Computed values

With ωB97M-V/C-PCM//B3LYP-D4, we obtain for aqueous-phase Ti–O bond breaking by the OH⁻ anion in titanium silicate modeled by the Ti(OH)3-OSi(OH)3 cluster (3 further explicit waters, etchant at 1 mol/L, hydrolysis) (remark: this method missed its lab check; the change with temperature is unreliable; the vibrations don't confirm a saddle; the metal has fewer neighbors than in many solids, so may react far more easily than its film; the metal may hold too few waters; ωB97M-V's barriers on metals are below measured ones; forms with a further bridge, which can be much lower, were left out) a log10(k_Eyring/s⁻¹) per bond at 80 °C with 1 mol/L etchant of 8.2.
With r2SCAN, we obtain for P_Ga at the Ga core of the 90° Shockley partial dislocation in cubic GaAs (F-43m) (Burgers vector 1/6⟨112⟩, line along ⟨110⟩, glide plane (111), core structure: glide set, with the double-period reconstruction, one defect per 16.0 Å of line) a P nearest-neighbour distance at the dislocation core (q = +2) of 2.36 Å, a Löwdin charge on P at the dislocation core in charge state +2 of 0.20 e, a distance r from the core center, most stable site, charge state +2 of 1.0 Å and a percentage excess in Voronoi volume, in the pristine core, at its preferred site in charge state +2 of -0.3 %.
Calculations on the second saddle point on the aqueous acid-hydrolysis pathway of the Si-N bond in Si(OH)3-NHSiH3, a Si3N4 cluster model, with H3O⁺ (1 further explicit water, etchant at 1 mol/L, associative path; at this point: Si-N breaks and H transfer) with ωB97M-V/SMD//B3LYP-D4 yield a WBI(Si–N_leaving) of 0.14, a net atomic charge of the silicon centre from intrinsic atomic orbitals of 1.94 e and a partial charge on the leaving nitrogen from intrinsic atomic orbital analysis of -1.00 e.
Calculations on an O atom (bonded to 1 In, 1 Ga and 1 Zn; 2.55 Å from the defect) at interstitial H (charge +1; as a hydroxyl; nearest metals Ga at 2.3 Å, Zn at 2.4 Å, Zn at 2.4 Å, Ga at 2.7 Å and Ga at 3.0 Å) in amorphous In-Ga-Zn oxide (In:Ga:Zn = 1:4:1) with r2SCAN (remark: not checked against measurements; a learned potential made the glass; without the cell's charged background, about 0.2 eV higher per unit of positive charge; with the core hole its sign may differ) yield an initial-state contribution to the O 1s binding energy shift from the average over O atoms in the defect-free film of -0.34 eV and an O 1s binding energy shift in the initial-state approximation, relative to the same atom without the defect of 0.10 eV.
Calculations on a Sn adatom on Mo(211) with transition-state theory on r2SCAN+rVV10 (remark: this method missed its lab check on barriers; the slab's magnetism may be an artefact; the prefactor is assumed, and may be tenfold off) yield a kex per path, adatom ↔ surface atom (T = 25 °C) of 6.5e-18 s⁻¹, a kex per path, adatom ↔ surface atom (T = 100 °C) of 5.4e-12 s⁻¹, a kex per path, adatom ↔ surface atom (T = 250 °C) of 3e-05 s⁻¹ and a kex per path, adatom ↔ surface atom (T = 400 °C) of 0.17 s⁻¹.
With HSE06 ΔSCF on r2SCAN+rVV10 geometries, we obtain for a Cl atom (in Cl2H2O2W; bonded to W; accepting an H bond from O) of the adsorbed product of the step O-WCl3(OH)* + H2O → O-WCl2(OH)2* + HCl (earlier: WCl5 binds at O-H and loses Cl as HCl, then H2O replaces the grafted group's Cl with OH, releasing HCl) on α-cristobalite SiO2(101) with 4.9 single silanols per nm² (coverage 0.61 per nm²) (remark: its lab check passed, but had no case like this; the product may have lower forms) an EB(Cl 2p3/2) (adsorbate-free surface E_vac = 0, calibrated to one experimental line) of 204.27 eV.
Calculations on fluorine at a coherent Σ3 (111)[1-10] twin boundary in face-centered cubic iridium (substituting for Ir, 1.3 solute atoms per nm²) with PBEsol + Landauer transport (remark: the same calculation in r2SCAN missed its lab check on pure metals' clean boundaries; may not be converged) yield an additional specific resistance due to the solute of 0.132 fΩ m², an area-specific resistance of 0.229 fΩ m², a R̄ of 30.5 % and an area-normalized Landauer conductance of 1.332 ×10¹⁵ S/m².
With rev-vdW-DF2, we obtain for an ordered monolayer of the carboxylic acid C9H18O2 (R-COOH → RCOO* + H*, R = octyl, H* on a surface anion) on bare (001) surface of the monoclinic polymorph of ZrO2 (2.48 molecules per nm², 2 per cell) (remark: this kind of calculation missed its lab check; such changes were mostly too negative; the surface may rebuild to a lower form; includes a rearrangement of the surface) a work function change upon coating (vacuum level shift, no band bending) of -1.43 eV.
Calculations on an O atom (bonded to 3 In and 1 Zn; 3.17 Å from the defect) at an O vacancy holding two H (charge +2; as one H on metal and a hydroxyl; the missing O was bonded to 2 In and 2 Zn; nearest metals In at 2.1 Å, In at 2.2 Å, Zn at 2.6 Å, Zn at 3.1 Å and Zn at 3.2 Å) in In-Ga-Zn oxide (amorphous, 2:1:3 metal atomic ratio) with HSE06 on r2SCAN geometries (remark: such values missed their lab check; a learned potential made the glass) yield an electric quadrupole coupling constant C_Q of the O-17 nucleus of 2.21 MHz.
Calculations on Cl trapped at a vacancy of Hf in HfN (Fm-3m) (Cl next to 6 N and 4 Hf, including the vacancy's formation, Cl taken from HCl with release of H2, removed Hf referred to the pure element) with RPBE on rescaled r2SCAN geometries (remark: not checked against measurements) yield a solution energy without ZPE correction of 5.85 eV and a solution energy E_sol with r²SCAN ZPE of 5.85 eV.
Calculations on an In atom (with a share of the trapped electrons; neighbours O at 2.13, 2.18, 2.29 and 2.38 Å; nearest metal In at 2.83 Å; 3.25 Å from the defect) at interstitial H (charge -1; as a hydroxyl; nearest metals In at 2.4 Å, Zn at 2.5 Å, In at 2.7 Å, In at 2.9 Å and In at 2.9 Å) in amorphous oxide of In and Zn in the atomic ratio 5:1 with LAK on r2SCAN geometries (remark: such values missed their lab check, which had only other elements; a learned potential made the glass; it may ionize in a larger cell; metals trap two of the electrons, and in HSE06 such forms are almost never as stable as charge +1) yield an indium-115 quadrupolar coupling C_Q of -316 MHz and a ηQ of 0.80.
Calculations on Al on the Si site complexed with C on the Si site in beta-Si3N4 (net spin 1 μB at charge 0 and 0 μB at charge -1, in a metastable form at charge 0) with r2SCAN yield a total mass-weighted distortion ΔQ (0/-1) of 0.97 amu^½ Å and a largest single-atom relaxation between charge states 0 and -1 of 0.09 Å.
With LAK on r2SCAN geometries, we obtain for an H atom (of a hydroxyl; nearest O at 0.982 and 1.86 Å; its O has Ga at 1.88 Å (which has 4 O), Ga at 1.96 Å (5 O)) at interstitial H (charge +1; as a hydroxyl; nearest metals Ga at 2.5 Å, Ga at 2.5 Å, Ga at 2.7 Å, Ga at 2.9 Å and Ga at 3.1 Å) in Ga2O3 in the amorphous phase (remark: such values missed their lab check, which had only other elements; a learned potential made the glass) a NQCC C_Q for ²H of 0.236 MHz and a ηQ of 0.12.
With DD-PBE0 on HSE06 geometries, we obtain for F on the O site complexed with Zn on the Al site in alpha-Al2O3 (R-3c) (charge +1, spin 1/2, about C1 symmetry, nucleus: Zn with 4 O at 1.88 to 2.17 Å, part of the defect, 2.4 Å from the atom with the most spin) an eQV_zz/h (⁶⁷Zn) of 38.0 MHz and a net spin within the atom's Voronoi cell of 0.016 electrons.
With r2SCAN+rVV10, we obtain for a short-circuited Ni(110)/Hf0.5Zr0.5O2(001)/Ni(110) capacitor with a polar Pca2_1 film (8 cation planes thick, ordered alloy, fcc Ni strained to fit the film, abrupt single-domain model, polarization counted from cubic fluorite) (remark: this method missed its lab check; includes any change in the interface's bonding) an electron barrier with polarization pointing away from the electrode minus that with it pointing toward the electrode of -0.94 eV and an effective screening length of the electrodes of -0.063 Å.
With PBEsol ΔSCF on r2SCAN+rVV10 geometries, we obtain for an N atom (in C9H24N3Ti; bonded to 2 C and Ti; one of 3 alike) of the adsorbed product of the step O-H* + Ti(NEtMe)4 → O-Ti(NEtMe)3* + HNEtMe on (001)-oriented anatase TiO2 after surface hydroxylation (4.7 × 10¹⁴ terminal OH groups/cm²) (coverage 0.78 per nm²) (remark: its lab check passed, but had no case like this; the real surface's full reconstruction is left out; the product may have lower forms) an EB(N 1s) (adsorbate-free surface E_vac = 0, calibrated to one experimental line) of 403.00 eV.
Calculations on Si on B's site next to interstitial H in BN (F-43m) (charge +1, spin 1/2, about C3v symmetry, nucleus: N with 3 B at 1.57 Å and 1 Si at 1.70 Å, 3.32 Å from the atom with the most spin) with HSE06 (remark: this charge is never the stable one) yield an isotropic part of the nitrogen-14 hyperfine tensor of 4.87 MHz, a ¹⁴N anisotropic hyperfine constant b (A∥ = a + 2b) of 0.40 MHz, a quadrupolar coupling constant CQ for nitrogen-14 of -0.65 MHz, a quadrupolar asymmetry parameter ηQ of 0.00, a net spin within the atom's Voronoi cell of 0.005 electrons and a s-orbital spin population in the atom's PAW sphere of 0.002 electrons.
Calculations on niobium atoms randomly occupying ruthenium lattice sites in hexagonal Ru (P63/mmc) (12.0 per 100 lattice sites, atoms at rest, averaged over directions) with r2SCAN + Kubo-Greenwood on PBEsol geometries yield a residual resistivity ρ0 of 35.1 μΩ cm and a residual resistivity per unit defect concentration of 2.9 μΩ cm per % of sites.
Calculations on the C self-interstitial complexed with H at an interstitial site in 4H-SiC (P63mc) (net spin 0 μB at charge +1 and 1 μB at charge 0) with HSE06 yield a trap level Et − Ev (+/0) of 1.36 eV and a trap depth Ec − Et (+/0) of 1.78 eV.
Calculations on the aqueous reduction reaction [TeO2F2(OH)2]²⁻ + 2 H⁺ + 2 e⁻ ⟶ [TeO2F2]²⁻ + 2 H2O with r2SCAN-D4/SMD//B3LYP-D4 with no outer waters (remark: the same calculation in ωB97M-V/SMD missed its lab check; the method's mean absolute error on like measurements is 0.26 V) yield a standard reduction potential on the SHE scale of 0.92 V.
Calculations on adsorbed OH on bare Ag(111) (coverage 0.87 per nm², intact) with rev-vdW-DF2 (remark: the same calculation in r2SCAN+rVV10 missed its lab check) yield an adsorption energy (negative if bound) of -2.68 eV.
With r2SCAN on HSE06 geometries, we obtain for F on the O site complexed with Nb on the Hf site in baddeleyite-type HfO2 (charge 0, spin 1, on the O site with 3 Hf at a mean 2.08 Å, about C1 symmetry, nucleus: O with 3 Hf at 2.13 to 2.21 Å and 1 Nb at 2.20 Å, 2.2 Å from the atom with the most spin) a ¹⁷O NQCC of -0.67 MHz and a net spin within the atom's Voronoi cell of 0.067 electrons.
Calculations on an O atom (bonded to 3 Ga; 2.49 Å from the defect) at an O vacancy holding two H (charge 0; as two H on metals; the missing O was bonded to 2 Ga and 1 Zn; nearest metals Ga at 1.7 Å, Ga at 2.0 Å, Zn at 2.4 Å, Zn at 3.0 Å and Zn at 3.3 Å) in amorphous oxide of Ga and Zn in the atomic ratio 1:1 with LAK on r2SCAN geometries (remark: such values missed their lab check; a learned potential made the glass) yield an electric quadrupole coupling constant C_Q of the O-17 nucleus of 5.78 MHz.
Calculations on the reaction PHC(CH3)3* → PH2* + CH2C(CH3)2(g) (β-hydride elimination; the group's β H atom goes to the P atom that bore the alkyl) at the two atoms of one dimer (Ge-PHC(CH3)3 and Ge-H) on Ge(001)-(2×1):H surface, apart from the reacting sites (2.56 nm² cell) with r2SCAN+rVV10 yield a H-P bond length of the newly formed bond in the product of 1.42 Å.